Calculated properties

crystal; space group; case; theory; remark; ionization energy [eV]
ThRhSb; F-43m; (110) surface, 9.4 Å film; TASK; -; 3.13
Ag₂TeI₆; P-31m; two-dimensional structure, 1 layer thick; PBEsol+D3(BJ); -; 5.82
ordered Si₀.₅Ge₀.₅; Pnnm; (100) slab, 11.1 Å layer with hydrogen surface passivation; DFT-HSE06; -; 5.16
ordered CdSe₀.₅Te₀.₅; P4/nmm; (100) slab, 4.2 Å thick film; vdW-DF3-opt2; -; 4.99
Ca₄AuSnN₂; Amm2; (110) slab, 5.7 Å thick film; DFT-HSE06; -; 2.79
Pb3SnS3Se; R3m; (11-20) surface, 10.4 Å film; HISS+SOC; doubtful: the cell's symmetry or starting geometry may have kept it from a lower structure; 4.99
ordered Sn₀.₈Ge₀.₂S₀.₂Se₁.₈; Cm; two-dimensional structure, number of layers: 2; HSE06+D3(BJ); doubtful; 6.36
Rb₂MoO₂S₂; C2/c; (001) slab, 4.2 Å thick film; r2SCAN+SOC; -; 5.75